Computed values

formula & case & method & remark & result \\
\hline
SiMe2(NMe2)2 adsorbed on bare monoclinic HfO2(001) & molecularly adsorbed at 0.95 per nm² & r2SCAN+rVV10 & not checked against measurements; the surface is metastable, as it has a lower form; a bond of the surface opens & adsorption energy (negative if bound) -2.08 eV \\
amorphous In-Zn oxide (In:Zn = 5:1) & Zn atom (neighbours O at 1.90, 1.92 and 1.95 Å; H at 1.74 Å; nearest metal In at 2.84 Å; 1.74 Å from the defect) at interstitial H (charge -1; as H on metal; nearest metals Zn at 1.7 Å, In at 2.2 Å, In at 2.4 Å, Zn at 3.1 Å and In at 3.1 Å) & LAK ΔSCF on r2SCAN geometries & not checked against measurements; a learned potential made the glass; usually not the lowest form at this charge; includes a lasting rearrangement of the glass; without the cell's charged background, about 0.2 eV higher per unit of positive charge & core-level Zn 2p binding-energy shift (relative to its element's mean in the defect-free film) -0.01 eV \\
bare Rh(111) & Mo atom (bonded to O and 4 Cl, and to Rh of the surface) of intact adsorbed MoOCl4, coverage 1.01 per nm² & r2SCAN ΔSCF on r2SCAN+rVV10 geometries & not checked against measurements; at best metastable, as a reacted form is lower; less sure for a transition metal in a compound & core-level Mo 3d5/2 binding-energy shift (relative to Mo bonded to O and 4 Cl in gaseous MoOCl4, after adding the adsorbate-free surface's work function) -5.82 eV; initial-state part of the Mo 3d5/2 shift (relative to Mo bonded to O and 4 Cl in gaseous MoOCl4, after adding the adsorbate-free surface's work function) -2.66 eV; final-state (screening) part of the Mo 3d5/2 shift (relative to Mo bonded to O and 4 Cl in gaseous MoOCl4, after adding the adsorbate-free surface's work function) -3.16 eV \\
Al(CH3CH(CH2)CH3)(iPr-amd) adsorbed on Al/Cu-terminated η2-CuAl(001) (axes b < c < a) & iPr-amd: N,N'-diisopropylacetamidinate & rev-vdW-DF2 & - & longest Al-N bond length within the adsorbate 1.99 Å; longest C-N bond length within the adsorbate 1.56 Å \\
Zn-site-doped ZnO (P63mc, [Hf]/([Hf]+[Zn]) = 6.25%, N_Hf = 2.6×10²¹ cm⁻³) & regular array of uncharged dopant atoms, r2SCAN-optimized cell of the undoped host, site point group 3m, spin-orbit effects omitted & LAK on r2SCAN geometries & the same calculation in HSE06 missed its lab check; another form is close in energy, and other methods may prefer it & rise of the absorption edge (undoped host with as many electrons in rigid bands) 2.721 eV; optical effective mass (undoped host with as many electrons in rigid bands) 0.697 m_e; unscreened plasma energy (undoped host with as many electrons in rigid bands) 3.24 eV \\
amorphous InGaZnO4 (cooled at 270 K/ps) & O atom (bonded to 1 In and 2 Ga; 3.13 Å from the defect) at an O vacancy (charge +2; the missing O was bonded to 1 In, 1 Ga and 1 Zn; nearest metals Zn at 1.9 Å, In at 2.2 Å, Zn at 2.5 Å, Ga at 3.1 Å and Zn at 3.4 Å) & LAK on r2SCAN geometries & such values missed their lab check; a learned potential made the glass; includes a lasting rearrangement of the glass; the sign means little, as η is near 1 & quadrupole coupling C_Q of ¹⁷O -2.43 MHz \\
adsorbed CH$_{3}$CH$_{2}$C on Al-terminated Ni$_{2}$Al$_{3}$(10$\bar{1}$1) & - & r2SCAN+rVV10//rev-vdW-DF2 & the same calculation in rev-vdW-DF2 missed its lab check & formation energy (against CH4(g) and H2(g)) 1.61 eV \\
SiH$_{2}$(GeH$_{3}$)-GeH$_{3}$ + F⁻ in water, first intermediate of Si-Ge bond cleavage (cluster model of SiGe) & 2 further explicit waters, etchant at 1 mol/L, associative path; at this point: adduct & ωB97M-V/SMD//B3LYP-D4 & - & Si-Ge Wiberg bond order (bond to the leaving group) 0.80; intrinsic atomic orbital charge on the central Si 0.56 e; intrinsic atomic orbital charge on the leaving Ge 0.03 e; Si-F Wiberg bond order (new bond) 0.27 \\